Simulation summary

compound & symmetry & case & theory & remark & result \\
\hline
monoclinic ordered ZrTe$_{0.5}$Se$_{0.5}$ & No. 14 & superlattice, 2/2 stacking & DFT (PBEsol) & - & average volume per atom 21.7 Å3/atom \\
orthorhombic LaNi$_2$In & No. 51 & - & r2SCAN meta-GGA & - & formation energy from the elements -0.44 eV atom⁻¹ \\
trigonal HfVS$_4$ & No. 164 & - & DFT (PBEsol) & doubtful: it includes the strain energy of another functional's geometry & formation energy from the elements -1.25 eV atom⁻¹ \\
hexagonal SrCuP & No. 187 & - & HSE06 hybrid DFT & - & incompressibility 68 GPa \\